r²SCAN run on Zr₄C₂SbP in No. 187 finished: plasma frequency = 3.16 eV, rms Fermi velocity = 3.42 ×10⁵ m/s, resistivity times mean free path = 18.7 ×10⁻¹⁶ Ω m², lowest plasma frequency = 1.25 eV, highest plasma frequency = 3.76 eV, resistivity times mean free path along best axis = 13.4 ×10⁻¹⁶ Ω m²
r²SCAN run on Sc2RhAl3 in R-3m finished: plasma frequency = 4.27 eV, rms Fermi velocity = 4.65 ×10⁵ m/s, resistivity times mean free path = 13.3 ×10⁻¹⁶ Ω m², lowest plasma frequency = 4.25 eV, highest plasma frequency = 4.32 eV, resistivity times mean free path along best axis = 12.1 ×10⁻¹⁶ Ω m²
r²SCAN run on Ba₃Pt₃Ga in No. 12 finished: plasma frequency = 2.25 eV, rms Fermi velocity = 3.71 ×10⁵ m/s, resistivity times mean free path = 38.8 ×10⁻¹⁶ Ω m², lowest plasma frequency = 1.63 eV, highest plasma frequency = 2.56 eV, resistivity times mean free path along best axis = 31.3 ×10⁻¹⁶ Ω m²
r²SCAN run on Nb₆V₂W in No. 2 finished: plasma frequency = 3.95 eV, rms Fermi velocity = 3.33 ×10⁵ m/s, resistivity times mean free path = 11.7 ×10⁻¹⁶ Ω m², lowest plasma frequency = 3.61 eV, highest plasma frequency = 4.36 eV, resistivity times mean free path along best axis = 9.52 ×10⁻¹⁶ Ω m²
r²SCAN run on TlSr₄Al₂O₉ in No. 139 finished: plasma frequency = 1.78 eV, rms Fermi velocity = 2.58 ×10⁵ m/s, resistivity times mean free path = 44.2 ×10⁻¹⁶ Ω m², lowest plasma frequency = 0.07 eV, highest plasma frequency = 2.18 eV, resistivity times mean free path along best axis = 29.5 ×10⁻¹⁶ Ω m²
r²SCAN run on G-phase Ti₆Co₇Al₁₆ finished: plasma frequency = 1.69 eV, rms Fermi velocity = 1.57 ×10⁵ m/s, resistivity times mean free path = 30.0 ×10⁻¹⁶ Ω m², spin polarisation of current = -10 %
r²SCAN run on YRh2PdB in P4/mmm finished: plasma frequency = 1.90 eV, rms Fermi velocity = 6.48 ×10⁵ m/s, resistivity times mean free path = 93.1 ×10⁻¹⁶ Ω m², lowest plasma frequency = 1.57 eV, highest plasma frequency = 2.05 eV, resistivity times mean free path along best axis = 81.0 ×10⁻¹⁶ Ω m²
r²SCAN run on Ca₂Ir₂InGa₃ in No. 8 finished: plasma frequency = 4.57 eV, rms Fermi velocity = 5.73 ×10⁵ m/s, resistivity times mean free path = 14.4 ×10⁻¹⁶ Ω m², lowest plasma frequency = 2.85 eV, highest plasma frequency = 5.25 eV, resistivity times mean free path along best axis = 10.7 ×10⁻¹⁶ Ω m²
r²SCAN run on Mg₅Zr in No. 123 finished: plasma frequency = 4.76 eV, rms Fermi velocity = 6.78 ×10⁵ m/s, resistivity times mean free path = 15.5 ×10⁻¹⁶ Ω m², lowest plasma frequency = 3.65 eV, highest plasma frequency = 5.22 eV, resistivity times mean free path along best axis = 13.2 ×10⁻¹⁶ Ω m²
r²SCAN+rVV10 run on Eu₃CdO in No. 221 finished: plasma frequency = 2.88 eV, rms Fermi velocity = 2.35 ×10⁵ m/s, resistivity times mean free path = 22.2 ×10⁻¹⁶ Ω m², spin polarisation of current = -73 %
r²SCAN run on Sc₂Ru in No. 139 finished: plasma frequency = 1.24 eV, rms Fermi velocity = 3.27 ×10⁵ m/s, resistivity times mean free path = 114 ×10⁻¹⁶ Ω m², lowest plasma frequency = 0.82 eV, highest plasma frequency = 1.81 eV, resistivity times mean free path along best axis = 55.6 ×10⁻¹⁶ Ω m²
r²SCAN run on CePt₃B in No. 99 finished: plasma frequency = 3.04 eV, rms Fermi velocity = 3.45 ×10⁵ m/s, resistivity times mean free path = 25.7 ×10⁻¹⁶ Ω m², lowest plasma frequency = 2.78 eV, highest plasma frequency = 3.49 eV, resistivity times mean free path along best axis = 17.8 ×10⁻¹⁶ Ω m²
r²SCAN run on La₂RuAl in No. 185 finished: plasma frequency = 1.86 eV, rms Fermi velocity = 1.73 ×10⁵ m/s, resistivity times mean free path = 26.2 ×10⁻¹⁶ Ω m², lowest plasma frequency = 1.67 eV, highest plasma frequency = 1.95 eV, resistivity times mean free path along best axis = 24.2 ×10⁻¹⁶ Ω m²
r²SCAN run on Ba3Mg2Au4Zn2 in P-3m1 finished: plasma frequency = 3.74 eV, rms Fermi velocity = 4.90 ×10⁵ m/s, resistivity times mean free path = 20.6 ×10⁻¹⁶ Ω m², lowest plasma frequency = 3.32 eV, highest plasma frequency = 3.94 eV, resistivity times mean free path along best axis = 18.0 ×10⁻¹⁶ Ω m²
r²SCAN+rVV10 run on NaAu2Sb2 in C2/m finished: plasma frequency = 3.92 eV, rms Fermi velocity = 8.19 ×10⁵ m/s, resistivity times mean free path = 26.9 ×10⁻¹⁶ Ω m², lowest plasma frequency = 2.57 eV, highest plasma frequency = 5.15 eV, resistivity times mean free path along best axis = 16.2 ×10⁻¹⁶ Ω m²
r²SCAN run on Sc₄HfN₄ in No. 87 finished: plasma frequency = 3.37 eV, rms Fermi velocity = 4.70 ×10⁵ m/s, resistivity times mean free path = 21.7 ×10⁻¹⁶ Ω m², lowest plasma frequency = 2.69 eV, highest plasma frequency = 3.66 eV, resistivity times mean free path along best axis = 19.8 ×10⁻¹⁶ Ω m²